(110)-oriented cubic cesium hexafluoroaluminate surface, 9.8 Å film by DFT (LDA) -> electron affinity χ 1.95 eV
(11-20)-oriented HfSiC2 surface in R3m, 11.5 Å film by DFT-PBE -> electron affinity χ 3.05 eV
(110)-oriented SnSiO4 surface in I41/amd, 4.6 Å film by DFT-PBE -> electron affinity χ 6.15 eV
LiGaS2 (lithium thiogallate) in P3m1, (11-20)-oriented surface, 3.8 Å film by DFT-PBEsol -> electron affinity χ 3.41 eV
(110)-oriented NaLiSe surface in F-43m, 9.2 Å film by HSE06@PBE (remark: doubtful: the cells may differ in a second way, such as a distortion that only some of them made, so their differences needn't come from the stated change) -> electron affinity χ 1.90 eV
Ga6TeSe5 in Cm, sheet, 2 layers by DFT (LDA) (remark: doubtful) -> electron affinity χ 3.94 eV
LiZnN in F-43m, (110) surface, 10.3 Å film by PBE+D3(BJ) -> electron affinity χ 3.07 eV
beta-Ge3N4 in P63/m, (0001) surface, 7.8 Å film by DFT-PBE -> electron affinity χ 5.31 eV
N-melilite (Y2Si3N4O3), (100)-oriented surface, 11.4 Å film by DFT-PBE -> electron affinity χ 2.89 eV
(100)-oriented YSc4N5 surface in C2/m, 9.4 Å film by rev-vdW-DF2 -> electron affinity χ 3.47 eV
(100)-oriented InAlP2 surface in P-4m2, 6.0 Å film by DFT-PBEsol -> electron affinity χ 4.99 eV
(010)-oriented TaVO5 surface in P21/m, 3.7 Å film by DFT-PBE -> electron affinity χ 5.00 eV
(11-20)-oriented MgZrN2 surface in R-3m, 6.4 Å film by rVV10 -> electron affinity χ 2.66 eV
Mg2ZnO3 in P-3m1, (11-20) surface, 7.5 Å film by PBE+D3 -> electron affinity χ 3.44 eV
InGa2Al2As5 in Cm, (010) surface, 6.2 Å film by DFT-r2SCAN -> electron affinity χ 4.74 eV
InGaZnO4 (IGZO) in R3m, (11-20)-oriented surface, 6.6 Å film by vdW-DF2 -> electron affinity χ 4.98 eV
BN (boron nitride) in P-6m2, two-dimensional structure, 2 layers by HSE06@PBE (remark: doubtful) -> electron affinity χ 0.96 eV [measured: BN (cubic, F-43m): electron affinity = -0.3 eV]
(010)-oriented M'-yttrium tantalate surface, 10.8 Å film by DFT-PBE -> electron affinity χ 3.35 eV
Sr2PdO3 in Immm, (001) surface, 19.1 Å film by rev-vdW-DF2 -> electron affinity χ 2.87 eV
(110)-oriented thortveitite-type cadmium pyroarsenate surface in C2/m, 5.5 Å film by PBE+D3 (remark: doubtful: the cell's symmetry or starting geometry may have kept it from a lower structure) -> electron affinity χ 5.44 eV
YAlO3 in R-3c, (11-20) surface, 10.5 Å film by WC -> electron affinity χ 2.32 eV
Mo3TlTe3 in P63/m, (0001) surface, 9.2 Å film by DFT-PBEsol -> electron affinity χ 4.34 eV
(001)-oriented CsGaS2-mC16 surface, 11.0 Å film by DFT-PBE -> electron affinity χ 2.59 eV
WMoS3Te in Pm, two-dimensional structure, 1 layer by r²SCAN+D3(BJ) (remark: doubtful) -> electron affinity χ 4.40 eV
(100)-oriented polar orthorhombic zirconia surface, 7.9 Å film by HSE06@PBE -> electron affinity χ 3.04 eV [measured: ZrO2 (phase not stated): electron affinity = 2.07 eV]
CdCl2 in R-3m, sheet, 5 layers by DFT-r2SCAN -> electron affinity χ 4.06 eV
HfZrO4 (HZO) in Pmmn, (010)-oriented surface, 3.5 Å film by DFT (LDA) -> electron affinity χ 2.77 eV
HfTiO4 (hafnium titanate) in I-4m2, (100)-oriented surface, 7.8 Å film by PBE+U -> electron affinity χ 3.26 eV
(110)-oriented beta-gallium nitride surface, 7.9 Å film by DFT (LDA) -> electron affinity χ 4.52 eV [measured: GaN (P63mc): electron affinity = 4.1 eV]
AlN, (001) film, about 8 Å thick, with Sc for the outermost Al by revPBE -> electron affinity χ 1.85 eV
SnZnTe2 in R3m, two-dimensional structure, 2 layers by HSE06@PBE (remark: doubtful) -> electron affinity χ 4.99 eV
(11-20)-oriented CaFCl surface in P63/mmc, 7.9 Å film by r²SCAN+rVV10 -> electron affinity χ 1.23 eV